First-principles data

We ran DFT (LDA) on a (001) surface slab of Al2Cu3Au2 (~13 Å thick, indexed on the ordered crystal's axes, outermost Al replaced by In) and found that its density of states within about 0.2 eV of the Fermi level is 0.322 states/eV per atom.
We ran DFT (PBEsol) on GaAu3Mg4 (P4/mmm, no. 123) and found that its density of states within about 0.2 eV of the Fermi level is 0.289 states/eV per atom, its shear modulus (Hill average) is 30.44 GPa, its Young's modulus (Hill average) is 80.94 GPa, its elastic constant C11 is 99.53 GPa, its elastic constant C12 is 68.38 GPa and its elastic constant C13 is 70.16 GPa.
When the (101) surface plane of AgY5 (P4/mmm, no. 123) (13.6 Å slab) is calculated with DFT (r2SCAN), the density of states within about 0.2 eV of the Fermi level is 1.521 states/eV per atom.
We ran DFT (r2SCAN) on the (10-10) surface plane of Cr2W (P63/mmc, no. 194) (4.1 Å slab) and found that its density of states within about 0.2 eV of the Fermi level is 1.104 states/eV per atom.
When the (0001) surface plane of Al4Co3 (R-3m, no. 166) (19.2 Å slab) is calculated with DFT (r2SCAN), the density of states within about 0.2 eV of the Fermi level is 0.680 states/eV per atom.
When the (110) surface plane of Zn3La2Ba (P4/mmm, no. 123) (10.7 Å slab) is calculated with r²SCAN+SOC (remark: doubtful), the density of states within about 0.2 eV of the Fermi level is 0.781 states/eV per atom.
We ran DFT (r2SCAN) on the (101) surface of Ti3WCo2 (P4/mmm) (11.5 Å film) and found that its density of states within about 0.2 eV of the Fermi level is 0.993 states/eV per atom.
We ran BEEF-vdW on the (110) surface plane of InRu2Ta (Fm-3m, no. 225) (4.5 Å slab) (remark: doubtful) and found that its density of states within about 0.2 eV of the Fermi level is 1.052 states/eV per atom.